First-principles data

Formula	Symmetry	Case	Method	Remark	Result
ZrTi3Au4	P4mm	-	DFT (PBEsol)	-	D(E) averaged from about 0.2 eV below to about 0.2 eV above E_F 0.541 states/eV per atom; G_VRH 68.93 GPa; polycrystalline Young's modulus (Hill) 180.2 GPa; elastic stiffness coefficient c11 277.1 GPa; elastic stiffness coefficient c12 60.83 GPa; elastic stiffness coefficient c13 125.8 GPa
La₂Cu	I4/mcm, tetragonal	-	DFT (LDA)	doubtful: it relaxed to a cell whose proportions differ from the given one's by over 8%	D(E) averaged from about 0.2 eV below to about 0.2 eV above E_F 1.210 states/eV per atom
BaSrCoNiO6	F-43m	-	DFT (r2SCAN)	-	D(E) averaged from about 0.2 eV below to about 0.2 eV above E_F 0.483 states/eV per atom; DOS spin polarization near E_F -47.75 %; maximum atom-resolved spin moment 2.474 μ_B
CoCN₂	P6₃/mmc, hexagonal	-	DFT (r2SCAN)	-	D(E) averaged from about 0.2 eV below to about 0.2 eV above E_F 0.333 states/eV per atom
MoPt3Cu2	P4/mmm	-	hybrid DFT (HSE06)	-	D(E) averaged from about 0.2 eV below to about 0.2 eV above E_F 0.468 states/eV per atom
YRu₂P₂	I4/mmm, tetragonal	+3.38% shear strain between [100] and [001]	AM05	-	D(E) averaged from about 0.2 eV below to about 0.2 eV above E_F 0.382 states/eV per atom
YNiHgGe₂	I4̄m2, tetragonal	on the lattice of YNiHgSi2	DFT (PBEsol)	-	D(E) averaged from about 0.2 eV below to about 0.2 eV above E_F 0.236 states/eV per atom
rhombohedral perovskite LaCuO₃	-	+2.4% uniaxial strain along [0001]	DFT (LDA)	-	D(E) averaged from about 0.2 eV below to about 0.2 eV above E_F 0.278 states/eV per atom
Y₂NiZnSi₂	Pmm2, orthorhombic	at 10 GPa	DFT (r2SCAN)	doubtful: the cell's symmetry or starting geometry may have kept it from a lower structure	D(E) averaged from about 0.2 eV below to about 0.2 eV above E_F 0.554 states/eV per atom
Au₂CuPd₂Sn	R3m, rhombohedral	-	DFT (PBEsol)	-	D(E) averaged from about 0.2 eV below to about 0.2 eV above E_F 0.381 states/eV per atom
Cd₄Co	I4/m, tetragonal	+0.75% biaxial strain in the (001) plane	DFT (r2SCAN)	-	D(E) averaged from about 0.2 eV below to about 0.2 eV above E_F 0.373 states/eV per atom; total energy per atom referenced to zero strain 0.204 meV atom⁻¹; half-trace of the in-plane stress tensor (compression negative) 0.123 GPa
Ti₂W₇	P3̄m1, trigonal	-	r²SCAN-L	-	D(E) averaged from about 0.2 eV below to about 0.2 eV above E_F 0.773 states/eV per atom
CaInSeS	R3m, rhombohedral	-	DFT (PBEsol)	-	D(E) averaged from about 0.2 eV below to about 0.2 eV above E_F 0.705 states/eV per atom; average band velocity magnitude at E_F 2.400 10⁵ m/s; G_VRH 26.26 GPa; polycrystalline Young's modulus (Hill) 67.68 GPa; elastic stiffness coefficient c11 77.20 GPa; elastic stiffness coefficient c12 35.14 GPa
MgZrPdZn	F4̄3m, cubic	-	MS2	-	D(E) averaged from about 0.2 eV below to about 0.2 eV above E_F 0.493 states/eV per atom; average band velocity magnitude at E_F 4.038 10⁵ m/s
FeSi2	P4/mmm	+1% uniaxial strain along [001]	DFT (PBEsol)	-	D(E) averaged from about 0.2 eV below to about 0.2 eV above E_F 0.405 states/eV per atom; average band velocity magnitude at E_F 2.542 10⁵ m/s; total energy per atom referenced to zero strain 1.560 meV atom⁻¹; uniaxial stress (tension positive) 4.155 GPa
W₂MnSe₄Te₂	P3m1, trigonal	-	PBEsol+SOC	not the ground state	D(E) averaged from about 0.2 eV below to about 0.2 eV above E_F 0.330 states/eV per atom; maximum atom-resolved spin moment 2.419 μ_B; max. abs. orbital moment on a single atom 0.114 μ_B
MoHf₂S₆	R3̄, rhombohedral	-	LDA (VWN)	-	D(E) averaged from about 0.2 eV below to about 0.2 eV above E_F 0.557 states/eV per atom; DOS spin polarization near E_F 41.95 %; maximum atom-resolved spin moment 1.027 μ_B
NiAs-type IrSn	-	+1.5% biaxial strain in the (11-20) plane, other dimensions held	hybrid DFT (HSE06)	-	D(E) averaged from about 0.2 eV below to about 0.2 eV above E_F 0.294 states/eV per atom; average band velocity magnitude at E_F 10.35 10⁵ m/s; total energy per atom referenced to zero strain 10.45 meV atom⁻¹; half-trace of the in-plane stress tensor (compression negative) 5.634 GPa
CsCl-type LaAg	Pm3̄m, cubic	-	hybrid DFT (HSE06)	-	D(E) averaged from about 0.2 eV below to about 0.2 eV above E_F 0.643 states/eV per atom; average band velocity magnitude at E_F 6.406 10⁵ m/s
Sn₃Se₄Te₂	P3̄m1, trigonal	-	rVV10	-	D(E) averaged from about 0.2 eV below to about 0.2 eV above E_F 0.386 states/eV per atom; G_VRH 10.11 GPa; polycrystalline Young's modulus (Hill) 26.76 GPa; elastic stiffness coefficient c11 63.02 GPa; elastic stiffness coefficient c12 24.01 GPa; elastic stiffness coefficient c13 22.33 GPa
TiMo₄AlC₂	P6̄m2, hexagonal	-	TM	-	D(E) averaged from about 0.2 eV below to about 0.2 eV above E_F 0.616 states/eV per atom
Ti₄C₂PSe	P6̄m2, hexagonal	-	DFT (PBEsol)	-	D(E) averaged from about 0.2 eV below to about 0.2 eV above E_F 0.399 states/eV per atom; G_VRH 133.4 GPa; polycrystalline Young's modulus (Hill) 324.1 GPa; elastic stiffness coefficient c11 327.2 GPa; elastic stiffness coefficient c12 101.5 GPa; elastic stiffness coefficient c13 122.4 GPa
Zr₅Ru₃	P4/mmm, tetragonal	-1.5% uniaxial strain along [110]	WC	-	D(E) averaged from about 0.2 eV below to about 0.2 eV above E_F 0.720 states/eV per atom
Ti₂SnAsTe₂	P4̄m2, tetragonal	-	rVV10	-	D(E) averaged from about 0.2 eV below to about 0.2 eV above E_F 0.575 states/eV per atom; G_VRH 36.85 GPa; polycrystalline Young's modulus (Hill) 95.52 GPa; elastic stiffness coefficient c11 115.5 GPa; elastic stiffness coefficient c12 74.19 GPa; elastic stiffness coefficient c13 46.24 GPa